{"formula": "intermetallic HgBi₂", "sg": "I4/mmm", "xc": "r2SCAN+rVV10", "interband imaginary permittivity ε″ at 0.5 eV": 37, "interband imaginary permittivity ε″ at 0.75 eV": 24, "interband imaginary permittivity ε″ at 1 eV": 7.5, "interband imaginary permittivity ε″ at 1.25 eV": 13, "interband imaginary permittivity ε″ at 1.5 eV": 18, "interband imaginary permittivity ε″ at 2 eV": 20}
{"formula": "intermetallic Ni₃Rh₂Ga₈", "sg": "Cmmm", "xc": "DFT (r2SCAN)", "interband imaginary permittivity ε″ at 3 eV": 11, "interband imaginary permittivity ε″ at 5 eV": 7.2}
{"formula": "Zr4AuAlN2", "sg": "P-6m2", "xc": "DFT (r2SCAN)", "interband imaginary permittivity ε″ at 0.5 eV": 39, "interband imaginary permittivity ε″ at 0.75 eV": 25, "interband imaginary permittivity ε″ at 1 eV": 39, "interband imaginary permittivity ε″ at 1.25 eV": 39, "interband imaginary permittivity ε″ at 1.5 eV": 30, "interband imaginary permittivity ε″ at 2 eV": 18}
{"formula": "intermetallic CuAg₉", "sg": "Cmmm", "xc": "DFT (r2SCAN)", "interband imaginary permittivity ε″ at 0.5 eV": 6.1, "interband imaginary permittivity ε″ at 0.75 eV": 1.5, "interband imaginary permittivity ε″ at 1 eV": 0.60, "interband imaginary permittivity ε″ at 1.25 eV": 0.30, "interband imaginary permittivity ε″ at 1.5 eV": 0.17, "interband imaginary permittivity ε″ at 2 eV": 0.14}
{"formula": "BaAgGa11", "sg": "C2/m", "xc": "DFT (r2SCAN)", "interband imaginary permittivity ε″ at 3 eV": 11, "interband imaginary permittivity ε″ at 5 eV": 2.7}
{"formula": "Y2HfCu4Ge4", "sg": "Immm", "xc": "DFT (r2SCAN)", "interband imaginary permittivity ε″ at 3 eV": 17, "interband imaginary permittivity ε″ at 5 eV": 9.3}
{"formula": "intermetallic Ca₂RhPt₃Ga₄", "sg": "P-4m2", "xc": "DFT (r2SCAN)", "interband imaginary permittivity ε″ at 3 eV": 7.6, "interband imaginary permittivity ε″ at 5 eV": 5.6}
{"formula": "Pd₄SbP", "sg": "Cmc2₁", "xc": "DFT (r2SCAN)", "interband imaginary permittivity ε″ at 3 eV": 12, "interband imaginary permittivity ε″ at 5 eV": 6.7}
{"formula": "Sr₂Pd₆SnAs (strontium palladium tin arsenide)", "sg": "R-3m", "xc": "DFT (r2SCAN)", "interband imaginary permittivity ε″ at 3 eV": 9.2, "interband imaginary permittivity ε″ at 5 eV": 4.0}
{"formula": "La₃AsTe₂", "sg": "Immm", "xc": "r2SCAN+rVV10", "interband imaginary permittivity ε″ at 0.5 eV": 13, "interband imaginary permittivity ε″ at 0.75 eV": 6.3, "interband imaginary permittivity ε″ at 1 eV": 2.2, "interband imaginary permittivity ε″ at 1.25 eV": 1.3, "interband imaginary permittivity ε″ at 1.5 eV": 1.5, "interband imaginary permittivity ε″ at 2 eV": 2.1}
{"formula": "VCrB (vanadium chromium boride)", "sg": "Cmcm", "xc": "DFT (r2SCAN)", "interband imaginary permittivity ε″ at 0.5 eV": 48, "interband imaginary permittivity ε″ at 0.75 eV": 26, "interband imaginary permittivity ε″ at 1 eV": 31, "interband imaginary permittivity ε″ at 1.25 eV": 37, "interband imaginary permittivity ε″ at 1.5 eV": 34, "interband imaginary permittivity ε″ at 2 eV": 34}
{"formula": "ScTaFeCo", "sg": "F-43m", "xc": "DFT (r2SCAN)", "interband imaginary permittivity ε″ at 3 eV": 20, "interband imaginary permittivity ε″ at 5 eV": 12}
{"formula": "intermetallic Co₄Ni₅", "sg": "I4/mmm", "xc": "DFT (r2SCAN)", "interband imaginary permittivity ε″ at 3 eV": 14, "interband imaginary permittivity ε″ at 5 eV": 4.0}
{"formula": "intermetallic Rh₃Zn₄", "sg": "R-3", "xc": "DFT (r2SCAN)", "interband imaginary permittivity ε″ at 3 eV": 11, "interband imaginary permittivity ε″ at 5 eV": 7.3}
{"formula": "intermetallic Hf₆Rh₅Zn", "sg": "Immm", "xc": "DFT (r2SCAN)", "interband imaginary permittivity ε″ at 3 eV": 9.6, "interband imaginary permittivity ε″ at 5 eV": 12}
{"formula": "Cs₂InSbI₆", "sg": "R-3", "xc": "r2SCAN+rVV10", "interband imaginary permittivity ε″ at 3 eV": 3.6, "interband imaginary permittivity ε″ at 5 eV": 1.2}
{"formula": "intermetallic Ba₂CuAg", "sg": "Amm2", "xc": "DFT (r2SCAN)", "interband imaginary permittivity ε″ at 0.5 eV": 28, "interband imaginary permittivity ε″ at 0.75 eV": 30, "interband imaginary permittivity ε″ at 1 eV": 26, "interband imaginary permittivity ε″ at 1.25 eV": 22, "interband imaginary permittivity ε″ at 1.5 eV": 17, "interband imaginary permittivity ε″ at 2 eV": 8.0}
{"formula": "intermetallic LaAg₂Al₂", "sg": "P4/nmm", "xc": "DFT (r2SCAN)", "interband imaginary permittivity ε″ at 3 eV": 6.4, "interband imaginary permittivity ε″ at 5 eV": 8.4}
{"formula": "intermetallic CaIn₈", "sg": "I4/mmm", "xc": "DFT (r2SCAN)", "interband imaginary permittivity ε″ at 3 eV": 5.6, "interband imaginary permittivity ε″ at 5 eV": 1.6}
{"formula": "SrPdGeN", "sg": "P4/nmm", "xc": "DFT (r2SCAN)", "interband imaginary permittivity ε″ at 3 eV": 6.8, "interband imaginary permittivity ε″ at 5 eV": 7.2}
{"formula": "intermetallic SrScAu₂", "sg": "P4/mmm", "xc": "DFT (r2SCAN)", "interband imaginary permittivity ε″ at 0.5 eV": 59, "interband imaginary permittivity ε″ at 0.75 eV": 46, "interband imaginary permittivity ε″ at 1 eV": 14, "interband imaginary permittivity ε″ at 1.25 eV": 8.4, "interband imaginary permittivity ε″ at 1.5 eV": 9.1, "interband imaginary permittivity ε″ at 2 eV": 8.0}
{"formula": "Sc₃Ge₂ (scandium germanide)", "sg": "P4/mbm", "xc": "DFT (r2SCAN)", "interband imaginary permittivity ε″ at 3 eV": 12, "interband imaginary permittivity ε″ at 5 eV": 11}
{"formula": "Ti₂Co₃Ge (titanium cobalt germanide)", "sg": "P6₃/mmc", "xc": "DFT (r2SCAN)", "interband imaginary permittivity ε″ at 0.5 eV": 80, "interband imaginary permittivity ε″ at 0.75 eV": 61, "interband imaginary permittivity ε″ at 1 eV": 53, "interband imaginary permittivity ε″ at 1.25 eV": 41, "interband imaginary permittivity ε″ at 1.5 eV": 31, "interband imaginary permittivity ε″ at 2 eV": 26}
{"formula": "Co₅Zn₂AlB₂ (cobalt zinc aluminum boride)", "sg": "P4/mbm", "xc": "DFT (r2SCAN)", "interband imaginary permittivity ε″ at 3 eV": 9.5, "interband imaginary permittivity ε″ at 5 eV": 9.0}